{"compound": "Hg6TeS5", "space_group": "#1", "method": "DFT (r2SCAN)", "harmonic average of the effective mass of holes over crystal directions [m₀]": 0.837}
{"compound": "NbTaSc2O8", "space_group": "#71", "method": "AM05", "harmonic average of the effective mass of holes over crystal directions [m₀]": 1.986}
{"compound": "Na2BeSiSe4", "space_group": "#82", "method": "DFT (PBEsol)", "harmonic average of the effective mass of holes over crystal directions [m₀]": 0.482, "highest phonon frequency at q = 0 for the cell used in the calculation [cm^-1]": 502.6}
{"compound": "Cd10S2Te3Se5", "space_group": "Pm", "method": "DFT (PBEsol)", "remark": "doubtful: the gap is so narrow that the bands may be inverted", "harmonic average of the effective mass of holes over crystal directions [m₀]": 0.120}
{"compound": "Ga2AlInP2Sb2", "space_group": "#1", "method": "PBEsol+D3(BJ)", "harmonic average of the effective mass of holes over crystal directions [m₀]": 0.144}
{"compound": "GaAl4P2As3", "space_group": "#8", "method": "r2SCAN+D3(BJ)", "harmonic average of the effective mass of holes over crystal directions [m₀]": 0.370}
{"compound": "Bi2Ga2Ni4TiHf3", "space_group": "#5", "method": "DFT (PBEsol)", "harmonic average of the effective mass of holes over crystal directions [m₀]": 0.699, "mixing energy relative to Hf2Ni2GaBi and Ti2Ni2GaBi in the I-42d structure [meV atom⁻¹]": 6.447}
{"compound": "KNaTl2O2", "space_group": "Cm", "method": "DFT (r2SCAN)", "harmonic average of the effective mass of holes over crystal directions [m₀]": 1.514}
{"compound": "CdZnMg2S4", "space_group": "#8", "method": "DFT-LDA", "harmonic average of the effective mass of holes over crystal directions [m₀]": 0.525}
{"compound": "ZrSnO3", "space_group": "#148", "method": "DFT (r2SCAN)", "harmonic average of the effective mass of holes over crystal directions [m₀]": 0.578}
{"compound": "Zn2HgCdS4", "space_group": "#8", "method": "DFT (PBEsol)", "harmonic average of the effective mass of holes over crystal directions [m₀]": 0.284}
{"compound": "InAl5N5As", "space_group": "#8", "method": "DFT (r2SCAN)", "harmonic average of the effective mass of holes over crystal directions [m₀]": 0.494, "mixing energy relative to In6N5As and Al6N5As in the P31m structure [meV atom⁻¹]": 47.63}